Calculated properties

With transition-state theory on optB88-vdW//r²SCAN+rVV10 (no better than guessing on published processes), we obtain for the initial uptake of tricarbonyl(2,3-dimethylbutadiene)ruthenium with no inhibitor on bare Ru(0001) versus chlorinated monoclinic HfO2(-111), with 2.3 terminal Cl and 6.9 bridging Cl per nm² (precursor partial pressure 10 Pa) (remark: r2SCAN+rVV10 missed its lab check on sticking probabilities; first steps on ideal surfaces, not a film's selectivity; this approach missed its lab check on selectivity; uptake on Ru(0001) may be too high) a log10 of the adsorption rate ratio Ru(0001)/chlorinated HfO2 at 150 °C of 15.5, a log10 of the adsorption rate ratio Ru(0001)/chlorinated HfO2 at 250 °C of 13.3 and a log10 of the adsorption rate ratio Ru(0001)/chlorinated HfO2 at 350 °C of 11.8.